{"formula": "orthorhombic SnTaTi2", "sg": "Cmcm", "xc": "PET-OMat-S (machine-learned potential)", "remark": "without LO-TO splitting", "highest Γ-point phonon frequency [1/cm]": 281}